compound	symmetry	functional	remark	energy of mixing from Ca4MgS5 and Ca4MgTe5 in the Immm structure [meV/atom]
Ca4MgTe3S2	Imm2	revTPSS	doubtful: it includes the strain energy of another functional's geometry	57.71
Ca₄MgTe₂S₃	No. 44	MS-PBEl	doubtful: the cell and its end members may not have kept one structure	75.14